Computed values

1. unsupported (100) nanosheet comprising 6 cationic layers of orthorhombic Pca21-Hf$_{0.5}$Zr$_{0.5}$O$_2$, c-axis polar, Hf and Zr planes alternating, 1×2 supercell, no adsorbates, 2 Dy replacing Hf plus 1 O vacancy per 51 Å² cell, dopants in the mid-film layers: LDA on r2SCAN+rVV10 geometries (remark: not checked against measurements; the doped film is only metastable; includes a rearrangement of a face) Dy solution energy with bixbyite Dy$_2$O$_3$ as the Dy source and monoclinic HfO$_2$ as the sink 0.427 eV per Dy